SrAgIBr5 (space group P1) was studied in DFT (r2SCAN) (remark: doubtful: it includes the strain energy of another functional's geometry), where its SrAgBr₆–SrAgI₆ mixing energy (P1̄ endmembers as reference) equals 21.16 meV/atom.